DFT results

[LAK + defect scattering theory] AlNi (Pm-3m), point defect Sn(Ni) (remark: not checked against measurements; may not be converged with the cell's size): dilute-limit defect resistivity per at.% = 3.59 μΩ cm per at.%